According to GGA-PBEsol, Ta7 V1 (Pmmm, No. 47) (ε_biax = -0.8% in the (100) plane) has an average volume per atom of 17.1 Å³ per atom.

At the mBEEF level, Ni1 O6 Pt1 Sr2 (P3̄m1, No. 164) shows an average volume per atom of 13.3 Å³ per atom.